Relaxed structures from a DFT study of interstitial V at the 30° Shockley partial in Si (Fd-3m)

They can include metastable forms and reference structures, such as a clean host or a free molecule. Learned potentials proposed many of the starting structures, and made any amorphous part.

The defect in the dipole's cell (Si576V, net moment 5 μB), relaxed in r2SCAN:
577
Lattice="20.5541 -18.8822 0.9265 19.5229 18.8822 -0.7957 0 0 15.3992" pbc="T T T"
Si 11.993 9.029 -0.318
Si 27.567 9.826 -0.263
Si 16.5 5.889 -0.15
Si 25.382 6.672 -0.174
Si 25.362 9.021 -0.183
Si 14.233 9.811 -0.203
Si 14.258 12.178 -0.183
Si 16.551 3.533 -0.083
Si 23.224 3.531 -0.067
Si 23.172 5.883 -0.123
Si 18.726 6.668 -0.122
Si 18.707 9.025 -0.138
Si 20.931 9.807 -0.134
Si 20.939 12.163 -0.106
Si 23.159 12.949 -0.132
Si 16.5 12.954 -0.117
Si 23.193 15.305 -0.066
Si 21.018 2.741 -0.043
Si 16.559 15.314 -0.045
Si 18.801 16.107 -0.019
Si 12.38 -0.411 0.141
Si 18.913 -0.397 0.084
Si 14.552 0.389 0.069
Si 21.117 0.387 0.065
Si 12.423 -2.778 0.266
Si 25.754 -2.761 0.259
Si 28.087 -6.663 0.405
Si 10.289 -6.035 0.436
Si 10.284 -3.726 0.436
Si 30.327 -3.453 0.447
Si 30.322 -5.842 0.506
Si 8.048 -6.725 0.556
Si 5.877 -2.773 0.671
Si 32.59 -2.712 0.815
Si 5.952 -0.392 0.848
Si 3.788 0.409 0.939
Si 39.553 -0.408 1.064
Si 37.363 0.398 1.113
Si 32.776 -0.363 1.223
Si 4.065 2.764 1.162
Si 6.333 3.53 1.243
Si 6.378 5.894 1.319
Si 33.127 3.619 1.424
Si 33.14 5.955 1.479
Si 8.627 6.647 1.519
Si 28.696 6.724 1.621
Si 28.687 9.062 1.636
Si 10.876 9.84 1.58
Si 9.186 -0.624 1.717
Si 10.951 2.694 1.681
Si 30.922 2.899 1.669
Si 13.137 5.88 1.681
Si 26.503 5.896 1.739
Si 15.357 9.031 1.736
Si 13.174 3.517 1.763
Si 26.541 3.542 1.795
Si 19.843 5.881 1.812
Si 15.368 6.669 1.759
Si 22.06 6.664 1.803
Si 22.038 9.017 1.788
Si 17.59 9.81 1.783
Si 24.254 9.799 1.752
Si 24.254 12.148 1.775
Si 17.607 12.17 1.811
Si 19.837 12.953 1.828
Si 28.824 -0.381 1.93
Si 17.679 2.744 1.865
Si 24.344 2.744 1.858
Si 19.896 3.527 1.871
Si 19.887 15.311 1.899
Si 22.113 16.107 1.882
Si 15.597 -0.399 2.043
Si 22.259 -0.402 1.988
Si 11.246 0.368 2.038
Si 17.802 0.392 2.007
Si 24.459 0.391 1.96
Si 17.968 -16.115 2.093
Si 20.193 -15.319 2.077
Si 20.241 -12.962 2.15
Si 20.177 -3.536 2.115
Si 15.726 -2.753 2.129
Si 22.393 -2.754 2.123
Si 15.828 -12.153 2.202
Si 22.471 -12.178 2.167
Si 15.825 -9.805 2.229
Si 22.488 -9.819 2.197
Si 18.04 -9.024 2.192
Si 24.72 -9.04 2.245
Si 18.016 -6.672 2.18
Si 24.71 -6.677 2.224
Si 13.571 -5.904 2.243
Si 20.233 -5.89 2.171
Si 13.527 -3.551 2.193
Si 26.905 -3.525 2.225
Si 11.388 -9.063 2.349
Si 26.942 -5.89 2.303
Si 9.17 -2.884 2.328
Si 29.133 -2.703 2.302
Si 30.903 0.606 2.321
Si 29.201 -9.852 2.403
Si 11.376 -6.725 2.372
Si 31.45 -6.66 2.464
Si 6.942 -5.956 2.501
Si 6.961 -3.618 2.546
Si 33.698 -5.899 2.656
Si 33.74 -3.532 2.726
Si 7.256 0.365 2.697
Si 36.009 -2.769 2.811
Si 2.717 -0.407 2.858
Si 0.527 0.399 2.908
Si 36.274 -0.412 3.023
Si 34.103 0.395 3.09
Si 7.478 2.706 3.151
Si 34.2 2.77 3.302
Si 32.03 6.717 3.424
Si 9.748 3.433 3.537
Si 9.754 5.825 3.478
Si 29.792 6.019 3.547
Si 11.993 9.03 3.533
Si 29.782 3.707 3.558
Si 11.989 6.649 3.579
Si 14.231 9.817 3.648
Si 27.581 9.813 3.589
Si 14.318 2.736 3.73
Si 27.645 2.766 3.719
Si 16.495 5.884 3.701
Si 23.182 5.882 3.726
Si 18.721 6.666 3.729
Si 25.393 6.674 3.674
Si 18.707 9.023 3.711
Si 25.368 9.024 3.666
Si 20.931 9.807 3.716
Si 14.251 12.188 3.67
Si 20.945 12.165 3.742
Si 16.494 12.957 3.737
Si 23.168 12.951 3.716
Si 27.7 0.402 3.837
Si 21.024 2.742 3.806
Si 16.544 3.526 3.769
Si 23.232 3.528 3.782
Si 16.545 15.317 3.812
Si 23.215 15.309 3.778
Si 18.786 16.107 3.836
Si 18.951 -0.396 3.925
Si 25.527 -0.401 3.919
Si 21.153 0.389 3.909
Si 21.277 -16.116 3.994
Si 16.885 -15.312 4.041
Si 23.519 -15.322 4.02
Si 19.056 -2.75 4.03
Si 12.226 -0.428 4.048
Si 14.439 0.386 3.95
Si 16.92 -12.956 4.11
Si 23.577 -12.962 4.095
Si 19.139 -12.171 4.084
Si 19.147 -9.814 4.114
Si 21.37 -9.033 4.119
Si 21.351 -6.676 4.105
Si 16.903 -5.892 4.106
Si 23.577 -5.898 4.134
Si 16.848 -3.539 4.054
Si 23.525 -3.542 4.069
Si 12.416 -2.774 4.124
Si 25.745 -2.748 4.111
Si 25.819 -12.188 4.161
Si 12.509 -9.834 4.245
Si 25.844 -9.82 4.184
Si 14.714 -9.028 4.164
Si 14.693 -6.679 4.156
Si 28.084 -9.041 4.301
Si 28.093 -6.661 4.254
Si 10.245 -5.914 4.293
Si 10.225 -3.553 4.3
Si 30.345 -3.453 4.289
Si 8.045 -6.723 4.409
Si 30.331 -5.841 4.351
Si 5.919 -2.793 4.513
Si 6.133 -0.43 4.635
Si 32.628 -2.733 4.651
Si 3.926 0.391 4.742
Si 30.926 0.612 4.763
Si 39.487 -0.406 4.949
Si 32.987 -0.402 5.002
Si 37.291 0.398 5.009
Si 4.085 2.755 5.001
Si 6.347 3.52 5.076
Si 6.386 5.888 5.16
Si 33.134 3.615 5.251
Si 33.141 5.952 5.325
Si 30.933 2.869 5.391
Si 8.632 6.646 5.364
Si 10.875 9.843 5.43
Si 10.923 2.68 5.546
Si 13.127 5.869 5.534
Si 28.699 6.719 5.509
Si 28.689 9.056 5.506
Si 13.159 3.501 5.617
Si 26.54 3.545 5.645
Si 26.501 5.898 5.596
Si 15.361 6.662 5.609
Si 22.063 6.663 5.65
Si 15.355 9.026 5.583
Si 22.038 9.016 5.637
Si 17.589 9.806 5.632
Si 24.253 9.797 5.601
Si 24.25 12.145 5.63
Si 28.974 -0.365 5.704
Si 17.684 2.745 5.712
Si 24.344 2.743 5.716
Si 19.9 3.528 5.719
Si 19.845 5.882 5.66
Si 17.61 12.166 5.656
Si 19.841 12.952 5.674
Si 19.894 15.31 5.74
Si 22.122 16.108 5.722
Si 15.63 -0.4 5.849
Si 17.826 0.393 5.83
Si 24.447 0.39 5.841
Si 20.183 -15.319 5.933
Si 22.249 -0.402 5.861
Si 17.954 -16.116 5.951
Si 20.236 -12.961 6.002
Si 15.828 -12.154 6.049
Si 22.466 -12.174 6.02
Si 22.487 -9.814 6.048
Si 18.04 -9.024 6.044
Si 18.014 -6.672 6.034
Si 20.232 -5.891 6.024
Si 13.534 -3.556 6.042
Si 20.176 -3.536 5.968
Si 15.731 -2.754 5.971
Si 22.392 -2.755 5.975
Si 11.09 0.348 5.988
Si 15.824 -9.805 6.08
Si 24.721 -9.034 6.096
Si 24.715 -6.671 6.073
Si 13.576 -5.908 6.086
Si 26.95 -5.881 6.15
Si 26.918 -3.514 6.068
Si 29.154 -2.696 6.138
Si 11.389 -9.068 6.175
Si 11.379 -6.731 6.173
Si 29.203 -9.853 6.252
Si 31.446 -6.656 6.318
Si 9.144 -2.874 6.306
Si 6.936 -5.96 6.357
Si 6.943 -3.623 6.426
Si 33.691 -5.896 6.517
Si 33.731 -3.527 6.597
Si 7.092 0.394 6.65
Si 35.994 -2.764 6.673
Si 2.777 -0.405 6.652
Si 0.584 0.399 6.714
Si 36.153 -0.399 6.924
Si 9.142 -0.621 6.961
Si 33.946 0.424 7.023
Si 7.449 2.724 7.021
Si 34.16 2.784 7.161
Si 9.746 5.83 7.332
Si 32.032 6.717 7.273
Si 9.733 3.442 7.393
Si 29.85 3.548 7.396
Si 29.832 5.907 7.392
Si 11.985 6.65 7.429
Si 11.993 9.029 7.381
Si 27.57 9.82 7.438
Si 16.5 5.889 7.549
Si 25.385 6.67 7.526
Si 25.363 9.019 7.516
Si 14.233 9.81 7.496
Si 14.259 12.178 7.515
Si 27.847 0.42 7.644
Si 14.331 2.737 7.576
Si 27.661 2.765 7.562
Si 16.55 3.533 7.616
Si 23.228 3.529 7.634
Si 23.175 5.881 7.577
Si 18.726 6.668 7.578
Si 18.707 9.025 7.561
Si 20.931 9.807 7.566
Si 20.939 12.164 7.593
Si 23.158 12.949 7.568
Si 16.501 12.953 7.582
Si 23.193 15.306 7.632
Si 25.636 -0.396 7.741
Si 21.02 2.74 7.657
Si 16.56 15.313 7.653
Si 18.802 16.107 7.679
Si 21.291 -16.116 7.836
Si 12.379 -0.411 7.841
Si 18.917 -0.398 7.785
Si 14.55 0.389 7.769
Si 21.122 0.386 7.766
Si 16.864 -15.317 7.896
Si 23.531 -15.324 7.86
Si 23.582 -12.964 7.938
Si 19.133 -12.173 7.936
Si 16.841 -3.537 7.906
Si 23.533 -3.536 7.917
Si 19.049 -2.751 7.881
Si 16.91 -12.959 7.961
Si 25.825 -12.193 8.005
Si 19.147 -9.816 7.964
Si 25.846 -9.824 8.031
Si 14.708 -9.032 8.015
Si 21.371 -9.032 7.969
Si 14.683 -6.683 8.009
Si 21.356 -6.674 7.954
Si 16.894 -5.891 7.958
Si 23.582 -5.894 7.983
Si 12.422 -2.779 7.966
Si 25.76 -2.747 7.956
Si 12.495 -9.819 8.095
Si 28.085 -9.041 8.149
Si 28.089 -6.66 8.105
Si 10.289 -6.035 8.136
Si 10.284 -3.727 8.136
Si 30.329 -3.444 8.147
Si 30.324 -5.836 8.205
Si 8.05 -6.73 8.257
Si 5.877 -2.772 8.37
Si 32.6 -2.715 8.524
Si 5.952 -0.392 8.546
Si 3.788 0.41 8.636
Si 39.554 -0.408 8.76
Si 37.364 0.398 8.809
Si 4.065 2.764 8.86
Si 6.333 3.53 8.942
Si 32.822 -0.372 8.965
Si 6.378 5.894 9.018
Si 33.119 3.608 9.132
Si 33.137 5.946 9.179
Si 8.627 6.648 9.218
Si 28.705 6.71 9.318
Si 28.691 9.051 9.336
Si 10.876 9.84 9.279
Si 9.185 -0.624 9.416
Si 10.95 2.694 9.38
Si 30.913 2.875 9.364
Si 13.136 5.88 9.38
Si 26.507 5.897 9.44
Si 15.357 9.031 9.435
Si 24.254 9.8 9.45
Si 13.174 3.517 9.462
Si 26.552 3.544 9.493
Si 19.843 5.881 9.512
Si 15.367 6.669 9.458
Si 22.061 6.664 9.502
Si 22.038 9.017 9.488
Si 17.59 9.81 9.483
Si 24.254 12.149 9.474
Si 17.607 12.17 9.51
Si 19.837 12.954 9.527
Si 28.838 -0.377 9.65
Si 17.68 2.744 9.564
Si 24.354 2.743 9.559
Si 19.897 3.527 9.57
Si 19.887 15.311 9.598
Si 22.113 16.107 9.581
Si 15.597 -0.4 9.742
Si 22.277 -0.401 9.684
Si 11.245 0.368 9.737
Si 17.802 0.392 9.705
Si 24.484 0.389 9.651
Si 17.967 -16.116 9.791
Si 20.192 -15.319 9.775
Si 20.241 -12.962 9.849
Si 20.179 -3.535 9.814
Si 15.726 -2.753 9.829
Si 22.397 -2.753 9.821
Si 15.824 -12.156 9.903
Si 22.471 -12.178 9.866
Si 15.823 -9.808 9.929
Si 22.488 -9.819 9.897
Si 18.039 -9.025 9.892
Si 24.72 -9.04 9.945
Si 18.016 -6.672 9.88
Si 24.71 -6.678 9.924
Si 13.571 -5.906 9.943
Si 20.234 -5.89 9.87
Si 13.527 -3.552 9.892
Si 26.905 -3.526 9.922
Si 11.389 -9.065 10.049
Si 26.942 -5.89 10.003
Si 9.169 -2.884 10.027
Si 29.129 -2.704 10.006
Si 30.898 0.616 9.958
Si 29.201 -9.852 10.103
Si 11.376 -6.727 10.071
Si 31.451 -6.66 10.163
Si 6.942 -5.956 10.199
Si 6.961 -3.617 10.245
Si 33.701 -5.906 10.357
Si 33.747 -3.542 10.43
Si 7.255 0.365 10.396
Si 36.015 -2.774 10.511
Si 2.719 -0.406 10.555
Si 0.529 0.399 10.605
Si 36.297 -0.419 10.726
Si 34.134 0.385 10.809
Si 7.478 2.706 10.85
Si 34.205 2.762 11.004
Si 32.031 6.716 11.123
Si 9.748 3.433 11.236
Si 9.753 5.825 11.177
Si 11.993 9.03 11.233
Si 29.798 3.698 11.27
Si 29.796 6.011 11.254
Si 11.988 6.649 11.278
Si 14.231 9.815 11.349
Si 27.581 9.814 11.283
Si 14.318 2.737 11.429
Si 27.654 2.771 11.422
Si 16.495 5.885 11.4
Si 23.183 5.883 11.425
Si 18.721 6.666 11.428
Si 25.393 6.676 11.372
Si 18.706 9.024 11.41
Si 25.368 9.026 11.364
Si 20.931 9.808 11.415
Si 14.252 12.184 11.372
Si 20.945 12.165 11.441
Si 16.495 12.955 11.438
Si 23.167 12.951 11.415
Si 27.71 0.409 11.548
Si 21.028 2.742 11.504
Si 16.544 3.527 11.468
Si 23.236 3.528 11.48
Si 16.547 15.315 11.514
Si 23.215 15.309 11.478
Si 18.788 16.107 11.536
Si 18.955 -0.396 11.621
Si 25.537 -0.399 11.624
Si 14.439 0.387 11.649
Si 21.158 0.389 11.601
Si 21.278 -16.116 11.692
Si 16.887 -15.314 11.74
Si 23.519 -15.322 11.719
Si 19.057 -2.749 11.729
Si 12.226 -0.428 11.747
Si 16.92 -12.958 11.808
Si 23.577 -12.962 11.794
Si 19.139 -12.171 11.783
Si 19.147 -9.815 11.813
Si 21.37 -9.033 11.818
Si 21.351 -6.676 11.804
Si 16.903 -5.891 11.806
Si 23.577 -5.898 11.833
Si 16.849 -3.539 11.753
Si 23.526 -3.541 11.768
Si 12.416 -2.774 11.823
Si 25.746 -2.748 11.81
Si 25.819 -12.188 11.861
Si 12.51 -9.834 11.944
Si 25.844 -9.82 11.883
Si 14.715 -9.029 11.864
Si 14.694 -6.679 11.856
Si 28.085 -9.04 12
Si 28.094 -6.66 11.954
Si 10.245 -5.913 11.992
Si 10.225 -3.553 11.999
Si 30.347 -3.451 11.99
Si 8.045 -6.723 12.106
Si 30.333 -5.841 12.05
Si 5.918 -2.792 12.212
Si 6.132 -0.43 12.335
Si 32.634 -2.74 12.352
Si 3.924 0.391 12.442
Si 30.95 0.578 12.433
Si 39.497 -0.407 12.649
Si 33.01 -0.413 12.708
Si 37.306 0.396 12.711
Si 4.084 2.755 12.7
Si 6.347 3.519 12.776
Si 6.386 5.888 12.86
Si 33.143 3.609 12.954
Si 33.144 5.948 13.021
Si 30.949 2.851 13.107
Si 8.632 6.646 13.064
Si 10.875 9.842 13.13
Si 10.923 2.68 13.245
Si 13.127 5.869 13.234
Si 28.694 6.731 13.2
Si 28.687 9.067 13.204
Si 13.159 3.501 13.317
Si 26.541 3.553 13.34
Si 26.499 5.904 13.296
Si 15.361 6.661 13.309
Si 22.062 6.664 13.348
Si 15.356 9.025 13.284
Si 22.037 9.016 13.336
Si 17.589 9.806 13.332
Si 24.253 9.798 13.3
Si 24.25 12.146 13.329
Si 28.974 -0.395 13.403
Si 17.684 2.746 13.41
Si 24.345 2.747 13.417
Si 19.9 3.528 13.417
Si 19.845 5.882 13.359
Si 17.611 12.165 13.357
Si 19.841 12.952 13.374
Si 19.894 15.31 13.441
Si 22.123 16.107 13.422
Si 15.632 -0.4 13.547
Si 17.827 0.393 13.526
Si 24.437 0.393 13.533
Si 17.959 -16.117 13.65
Si 20.186 -15.319 13.632
Si 22.242 -0.402 13.558
Si 20.237 -12.961 13.702
Si 15.83 -12.155 13.748
Si 22.467 -12.175 13.719
Si 22.487 -9.816 13.747
Si 18.04 -9.025 13.743
Si 18.014 -6.672 13.734
Si 20.231 -5.891 13.723
Si 13.534 -3.555 13.741
Si 20.175 -3.536 13.667
Si 15.731 -2.753 13.67
Si 22.391 -2.755 13.674
Si 11.09 0.349 13.687
Si 15.825 -9.806 13.779
Si 24.72 -9.037 13.796
Si 24.713 -6.674 13.773
Si 13.577 -5.907 13.785
Si 26.947 -5.886 13.849
Si 26.912 -3.521 13.766
Si 29.15 -2.713 13.843
Si 11.389 -9.065 13.872
Si 11.38 -6.729 13.871
Si 29.202 -9.853 13.951
Si 31.446 -6.658 14.018
Si 9.143 -2.874 14.005
Si 6.936 -5.959 14.055
Si 6.943 -3.622 14.124
Si 33.692 -5.898 14.218
Si 33.732 -3.531 14.298
Si 7.091 0.394 14.35
Si 35.995 -2.763 14.373
Si 2.778 -0.405 14.354
Si 0.585 0.398 14.417
Si 36.165 -0.399 14.623
Si 9.142 -0.621 14.66
Si 33.956 0.425 14.717
Si 7.449 2.724 14.72
Si 34.17 2.784 14.861
Si 9.746 5.83 15.031
Si 32.046 6.728 14.969
Si 9.733 3.442 15.093
Si 29.817 3.62 15.097
Si 29.837 5.958 15.089
Si 11.985 6.649 15.129
V 30.26 1.085 15.178
Si 27.761 0.41 15.337
Si 14.332 2.737 15.275
Si 27.647 2.768 15.26
Si 25.582 -0.416 15.449
Si 21.291 -16.116 15.536
Si 16.871 -15.316 15.595
Si 23.531 -15.324 15.56
Si 23.582 -12.965 15.638
Si 19.134 -12.173 15.635
Si 16.841 -3.535 15.605
Si 23.527 -3.54 15.617
Si 19.049 -2.75 15.58
Si 16.913 -12.959 15.661
Si 25.824 -12.194 15.705
Si 19.147 -9.816 15.664
Si 25.845 -9.826 15.731
Si 14.712 -9.028 15.714
Si 21.37 -9.033 15.669
Si 14.685 -6.679 15.708
Si 21.353 -6.676 15.654
Si 16.895 -5.889 15.657
Si 23.579 -5.897 15.682
Si 12.498 -9.81 15.793
Si 28.084 -9.043 15.849
